DFT results

According to RPBE, Al diffusion along the coincidence interface of Ru(0001) with Ti-terminated TiN(111) (matched at 16:13 surface cells, rotated by 13.9°, TiN strained by 0.3% and 0.3%) (remark: the same calculation in r2SCAN missed its lab check; an idealized interface) has a diffusion barrier of the Al_RuV_Ru pair along [21̄1̄0] of 1.96 eV and a diffusion barrier of the Al_RuV_Ru pair along [011̄0] of 1.96 eV.